Task: estimate the r²SCAN+rVV10 result for Ni-doped monoclinic HfO2 (P21/c) with Ni on 9.38% of cation sites and charge-compensating vacancies on 4.69% of O sites (fully relaxed Hf29Ni3O61 supercell, one special quasi-random structure).
Answer: monoclinic cell angle 99.1 °, cell volume per cation 34.14 Å3 and net spin magnetic moment of the simulation cell, parallel initial spins 6 μB

Task: estimate the r²SCAN+rVV10 result for Ge-substituted Hf0.5Zr0.5O2 (monoclinic, P21/c) with a Ge cation fraction of 25% (fully relaxed Hf12Zr12Ge8O64 supercell, one special quasi-random structure) (remark: the monoclinic phase is strongly distorted).
Answer: monoclinic cell angle 96.5 ° and cell volume per cation 33.40 Å3

Task: estimate the r²SCAN+rVV10 result for monoclinic ZrO2 (P21/c) (in-plane cell vectors of the polar phase's (001) plane scaled by -1% biaxial strain, own orientation of lowest energy).
Answer: monoclinic cell angle 98.2 °, cell volume per cation 34.37 Å3 and σ∥ (mean in-plane stress, tensile positive) -5.2 GPa

Task: estimate the r²SCAN+rVV10 result for monoclinic HfO2 (P21/c) alloyed with In and Nb at 6.25% and 6.25% of the metal sites, respectively (fully relaxed Hf28In2Nb2O64 supercell, one special quasi-random structure).
Answer: monoclinic cell angle 99.1 ° and cell volume per cation 34.21 Å3

Q: What does r²SCAN+rVV10 give for monoclinic (P21/c) HfO2 with Mg on 3.12% of the cation sites and compensating vacancies on 1.56% of the O sites (clamped to the polar phase's (001) plane at -2% biaxial strain, in its own lowest orientation, one quasi-random Hf31MgO63 cell)?
A: The monoclinic cell angle is 98.1 °, the cell volume per cation is 33.21 Å3 and the σ∥ (mean in-plane stress, tensile positive) is -10.0 GPa.

Task: estimate the r²SCAN+rVV10 result for monoclinic HfO2 (P21/c) alloyed with Y and Ta at 6.25% and 6.25% of the metal sites, respectively (εxx = εyy = 0% referred to the polar phase's (001) plane, this phase's own lowest-energy orientation, one SQS realization, Hf28Y2Ta2O64).
Answer: monoclinic cell angle 98.6 °, cell volume per cation 34.19 Å3 and σ∥ (mean in-plane stress, tensile positive) -0.7 GPa

Task: estimate the r²SCAN+rVV10 result for Sb-doped monoclinic Hf0.5Zr0.5O2 (P21/c) with Sb on 6.25% of cation sites and charge-compensating vacancies on 1.56% of O sites (fully relaxed Hf15Zr15Sb2O63 supercell, one special quasi-random structure).
Answer: monoclinic cell angle 99.0 ° and cell volume per cation 34.94 Å3

Q: What does r²SCAN+rVV10 give for Pr-doped monoclinic HfO2 (P21/c) with Pr on 12.5% of cation sites and charge-compensating vacancies on 3.12% of O sites (fully relaxed Hf28Pr4O62 supercell, one special quasi-random structure)?
A: The monoclinic cell angle is 98.6 ° and the cell volume per cation is 35.48 Å3.

Q: What does r²SCAN+rVV10 give for La,Ce-codoped m-Hf0.5Zr0.5O2 (P21/c), 12.5% La and 6.25% Ce per cation site, compensating V_O on 3.12% of O sites (fully relaxed Hf13Zr13La4Ce2O62 supercell, one special quasi-random structure)?
A: The monoclinic cell angle is 97.6 ° and the cell volume per cation is 36.46 Å3.

Q: What does r²SCAN+rVV10 give for monoclinic ZrO2 (P21/c) alloyed with Y and Ta at 6.25% and 6.25% of the metal sites, respectively (εxx = εyy = 0% referred to the polar phase's (001) plane, this phase's own lowest-energy orientation, one SQS realization, Zr28Y2Ta2O64)?
A: The monoclinic cell angle is 98.5 °, the cell volume per cation is 34.87 Å3 and the σ∥ (mean in-plane stress, tensile positive) is -0.8 GPa.

Q: What does r²SCAN+rVV10 give for Tb-doped monoclinic HfO2 (P21/c) with Tb on 12.5% of cation sites and charge-compensating vacancies on 3.12% of O sites (fully relaxed Hf28Tb4O62 supercell, one special quasi-random structure)?
A: The monoclinic cell angle is 98.9 ° and the cell volume per cation is 35.06 Å3.

Q: What does r²SCAN+rVV10 give for Co-doped monoclinic ZrO2 (P21/c) with Co on 6.25% of cation sites and charge-compensating vacancies on 3.12% of O sites (fully relaxed Zr30Co2O62 supercell, one special quasi-random structure)?
A: The monoclinic cell angle is 99.5 °, the cell volume per cation is 34.95 Å3 and the net spin magnetic moment of the simulation cell, parallel initial spins is 6 μB.

Task: estimate the r²SCAN+rVV10 result for monoclinic (P21/c) Hf0.5Zr0.5O2 with Dy on 6.25% of the cation sites and compensating vacancies on 1.56% of the O sites (stress-free, one quasi-random Hf15Zr15Dy2O63 cell).
Answer: monoclinic cell angle 99.2 ° and cell volume per cation 35.16 Å3

Task: estimate the r²SCAN+rVV10 result for Al,Sc-codoped m-HfO2 (P21/c), 3.12% Al and 3.12% Sc per cation site, compensating V_O on 1.56% of O sites (fully relaxed Hf30AlScO63 supercell, one special quasi-random structure).
Answer: monoclinic cell angle 99.6 ° and cell volume per cation 34.04 Å3

Q: What does r²SCAN+rVV10 give for Cr-doped monoclinic ZrO2 (P21/c) with Cr on 12.5% of cation sites and charge-compensating vacancies on 3.12% of O sites (fully relaxed Zr28Cr4O62 supercell, one special quasi-random structure)?
A: The monoclinic cell angle is 98.5 °, the cell volume per cation is 34.19 Å3 and the net spin magnetic moment of the simulation cell, parallel initial spins is 12 μB.

Task: estimate the r²SCAN+rVV10 result for baddeleyite-type (P21/c) HfO2 with 3.12% of O sites left empty and no charge compensation of the vacancies (Hf32O62 cell at its equilibrium lattice parameters).
Answer: monoclinic cell angle 99.2 ° and cell volume per cation 34.13 Å3